Simulation summary

formula & symmetry & system & theory & result \\
\hline
cubic Nb$_3$Co & Pm$\bar{3}$n & - & DFT (r2SCAN) & density 8.678 g/cm³; mean distance to the nearest neighbour 2.602 Å; lattice constant a 5.056 Å; mean distance from Co to its 12 nearest neighbours 2.826 Å \\
trigonal Mo$_3$MnInSnC$_2$ & P3m1 & 2 + 2 superlattice & DFT-PBEsol & density 9.023 g/cm³; mean distance to the nearest neighbour 2.264 Å; lattice constant a 3.097 Å; lattice constant c 26.60 Å; mean distance from In to its 12 nearest neighbours 3.005 Å; mean distance from Sn to its 12 nearest neighbours 2.980 Å \\
orthorhombic LaAuInGa$_2$ & Imm2 & - & DFT (r2SCAN) & density 8.851 g/cm³; mean distance to the nearest neighbour 2.723 Å; lattice constant a 4.378 Å; lattice constant b 4.497 Å; lattice constant c 11.25 Å; mean distance from Au to its 5 nearest neighbours 2.636 Å \\
trigonal ordered Mg$_{0.5}$Zn$_{0.5}$O & P3m1 & 2 + 2 superlattice & hybrid DFT (HSE06) & density 4.253 g/cm³; mean distance to the nearest neighbour 1.974 Å; lattice constant a 3.264 Å; lattice constant c 10.30 Å; mean distance from Zn to its 4 nearest neighbours 1.983 Å; mean distance from Mg to its 4 nearest neighbours 1.972 Å \\